| Compound | Space group | Theory | Optical dielectric constant calculated with r2SCAN |
|---|---|---|---|
| Cs2KCuO2 | P42/mnm, tetragonal | DFT-r2SCAN | 3.57 |
| RbNbCl6 | R-3, rhombohedral | DFT-r2SCAN | 3.58 |
| beta-K2SO4-type caesium selenate | - | DFT-r2SCAN | 2.57 |
| FrLaO2 | P63/mmc, hexagonal | DFT-r2SCAN | 4.04 |